DFT results

Q: What does TASK give for a near-interface O vacancy in polar-face SiO2/4H-SiC interface model 3 (depth 5.2 Å in a-SiO2 from interface 2 with the C face (000-1) of 4H-SiC, site with 2 Si neighbours) (remark: one site in one model; one charge is only metastable; the same calculation in HSE06 missed its lab check)?
A: The thermodynamic charge-state transition energy (+1/0) measured from the valence band top of 4H-SiC is -0.13 eV.